Simulation summary

* Sc₂AgZn in P4/mmm: PBEsol density of states within about 0.4 eV of the Fermi level 0.882 states/eV per atom
* IrCu₇ in P4/mmm, neutral copper vacancy (site 3 of 4), 32 atoms per supercell: r2SCAN density of states within about 0.4 eV of the Fermi level 0.559 states/eV per atom
* CaMg₁₄Hf in P6̄m2, neutral magnesium vacancy (next to 12 Mg), 32 atoms per supercell: HSE06 density of states within about 0.4 eV of the Fermi level 0.464 states/eV per atom
* Zr3TiIn3Se8 in R-3m, neutral Se-on-Zr antisite, 30-atom cell: LDA density of states within about 0.4 eV of the Fermi level 0.378 states/eV per atom
* Ca₅NbN₄F₂ in Amm2: r2SCAN+SOC density of states within about 0.4 eV of the Fermi level 0.196 states/eV per atom
* Ti₅Si in Cmmm, titanium-site molybdenum (site 1 of 3), 1-in-30 replacement: HSE06 density of states within about 0.4 eV of the Fermi level 0.798 states/eV per atom
* Sb₃Se₂ in R3̄m, neutral antimony interstitial, 35 atoms per supercell: r2SCAN+D3(BJ) density of states within about 0.4 eV of the Fermi level 0.349 states/eV per atom
* Ta₁₆CaPd₁₅ in I4mm: r2SCAN+D3(BJ)-ATM+SOC density of states within about 0.4 eV of the Fermi level 0.681 states/eV per atom
* GaGeSb in P3̄m1, germanium-site arsenic, 1-in-8 replacement: HSE06 density of states within about 0.4 eV of the Fermi level 0.108 states/eV per atom
* TaNb₂WS₈ in Pmm2, sulfur-site antimony (next to 1 Nb and 2 Ta), 1-in-16 replacement: GAM density of states within about 0.4 eV of the Fermi level 0.510 states/eV per atom
* Ti₃ZnN in Cmcm, zinc-site copper, x_Cu = 16.7%: LDA density of states within about 0.4 eV of the Fermi level 0.749 states/eV per atom
* Sr₅As₃ in P6₃/mcm, strontium-site lanthanum (14-fold site), 1-in-30 replacement: rev-vdW-DF2 density of states within about 0.4 eV of the Fermi level 0.290 states/eV per atom
* Ni3Fe in P4/nmm, Pd substituting for Ni (site 1 of 3), 8.33% Pd: r2SCAN density of states within about 0.4 eV of the Fermi level 1.008 states/eV per atom, spin polarisation near the Fermi level -72.20 %, net spin moment of the cell 19.45 μB, largest spin moment on one atom 2.911 μB
* Hf₄Cr₂CN₅ in P3̄m1: PBEsol density of states within about 0.4 eV of the Fermi level 0.322 states/eV per atom, spin polarisation near the Fermi level 2.54 %, largest spin moment on one atom 2.071 μB
* BaRhAl₆ in P4/mmm, neutral aluminum-on-rhodium antisite defect, 32 atoms per supercell: HSE06 density of states within about 0.4 eV of the Fermi level 0.270 states/eV per atom
* Sr5Ge2Sb in Fmmm, neutral Ge-on-Sb antisite, 32-atom cell: HSE06 density of states within about 0.4 eV of the Fermi level 0.240 states/eV per atom
* HfFe₂B₂ in I4/mmm, neutral boron vacancy, 40 atoms per supercell: PBEsol density of states within about 0.4 eV of the Fermi level 0.654 states/eV per atom, spin polarisation near the Fermi level 7.34 %, net spin moment of the cell 1.092 μB, largest spin moment on one atom 1.581 μB
* Sc₂ZrGaN in P4/mmm, neutral scandium vacancy, 30 atoms per supercell: r2SCAN density of states within about 0.4 eV of the Fermi level 0.472 states/eV per atom
* Sr2Ag3ZnAl4 in P-4m2, Pb substituting for Al (site 1 of 3), 25% Pb: r2SCAN density of states within about 0.4 eV of the Fermi level 0.431 states/eV per atom
* Sn2Si7C in R3m, B substituting for C, 1 in 4: HSE06 density of states within about 0.4 eV of the Fermi level 0.061 states/eV per atom
* Ca₂Ag₄Zn₃Al in P4̄m2: mTASK (remark: doubtful) density of states within about 0.4 eV of the Fermi level 0.346 states/eV per atom
* Chevrel-phase KMo₆S₈: PBEsol density of states within about 0.4 eV of the Fermi level 0.567 states/eV per atom
* Mg₂Sc₆CO in Fm3̄m, neutral carbon vacancy, 40 atoms per supercell: r2SCAN+D3(BJ) (remark: doubtful: the average over energy may be far from the value at the Fermi level itself, and can even change the other way) density of states within about 0.4 eV of the Fermi level 0.798 states/eV per atom
* CaAg3Ga2 in P6/mmm: r2SCAN density of states within about 0.4 eV of the Fermi level 0.370 states/eV per atom